At the DFT (r2SCAN) level, monoclinic SrCa3Zr4N8 (#12) shows an average distance d_avg from Ca to the 6 nearest atoms of 2.450 angstrom and an average distance d_avg from Sr to the 6 nearest atoms of 2.431 angstrom.
According to OFR2, monoclinic PtGaS (#4) (remark: doubtful: the gap is so narrow that the bands may be inverted) has an electron effective mass of 0.51 m0.
According to DFT (PBEsol), an As-on-Te substitution (AsTe) (site 2 of 2) in orthorhombic CaAl2Te4 (#66) (1 in 16) has a substitutional energy of 1.42 eV.
According to rVV10, a 2D form of monoclinic ThBrCl (#11) (2 layers) has a near-Fermi-level density of states (DOS, window half-width ≈ 0.2 eV) of 0.499 states/eV per atom.